Calculated properties

| Formula | Space group | System | Functional | Electronic density of states near the Fermi level (within about 0.4 eV) [states/eV per atom] |
|---|---|---|---|---|
| trigonal LaGa2Ge2 | P-3m1, no. 164 | neutral native Ge interstitial, periodic cell with 30 atoms | r2SCAN+D3(BJ) | 0.316 |
| tetragonal MgLa2YO | P4/mmm, no. 123 | S at the O position, on 1 of 6 sublattice sites | BEEF-vdW | 0.949 |